Simulation summary

We ran PET-OMat-S (machine-learned potential) on tetragonal ZnPdCu2 [P4/mmm] (remark: doubtful: the cell and its end members may not have kept one structure) and found that its mixing enthalpy with respect to Pm-3m PdCu and Pm-3m ZnCu is -150.8 meV per atom.